With MACE-MPA-0 (machine-learned potential), we obtain for ordered LaAl₀.₂₅Ga₀.₇₅ (space group Cm, no. 8) (remark: doubtful: the cell and its end members may not have kept one structure) an energy of mixing ΔE_mix (reference states: LaGa and LaAl, both in space group Cmcm) of -0.825 meV per atom.